Computed values

compound & symmetry & functional & theoretical onset above band gap [eV] & onset of direct absorption at 10 per μm [eV] & direct absorption at 589 nm [per μm] & efficiency of an ideal solar cell 0.5 μm thick by direct absorption [%] \\
\hline
ZnRhPuO$_6$ & #163 & r2SCAN shifted to the HSE06 gap & 0.14 & 1.93 & 12 & 24.0 \\
alpha-BiBr & - & r2SCAN+rVV10 shifted to the HSE06 gap & 0.12 & 2.41 & 7.6 & 28.4 \\
TlBaTeBr & #166 & r2SCAN shifted to the HSE06 gap + spin-orbit coupling & 0.20 & 2.43 & 0.46 & 18.0 \\
RbAgNiF$_6$ & #149 & r2SCAN+U shifted to the HSE06 gap & 0.43 & 2.53 & 0.00 & 8.9 \\
MgHg3Te4 & I-42m & r2SCAN shifted to the HSE06 gap + spin-orbit coupling & 0.00 & 1.99 & 14 & 16.0 \\
Bi$_2$CoTiO$_6$ & #6 & r2SCAN+U shifted to the HSE06 gap & 0.94 & 4.19 & 0.00 & 2.6 \\
PbInBr$_3$ & #11 & r2SCAN shifted to the HSE06 gap + spin-orbit coupling & 0.03 & 2.86 & 0.00 & 13.8 \\
Fr$_3$K$_2$AgSb$_2$ & #166 & r2SCAN+rVV10 shifted to the HSE06 gap & 0.39 & 2.13 & 9.0 & 20.2 \\
Ba$_{11}$P$_{10}$ & #71 & r2SCAN+rVV10 shifted to the HSE06 gap & 0.27 & 2.00 & 15 & 26.5 \\
K$_3$Np$_3$HfS$_8$ & #166 & r2SCAN+rVV10 shifted to the HSE06 gap & 0.09 & 1.79 & 23 & 28.3 \\
Mn(PO4)F & P-1 & r2SCAN+U shifted to the HSE06 gap & 0.16 & 2.70 & 1.6 & 19.1 \\
CeTl$_{3}$Cl$_{7}$ & Cm & r2SCAN+rVV10 shifted to the HSE06 gap & 0.07 & 2.11 & 8.9 & 23.0 \\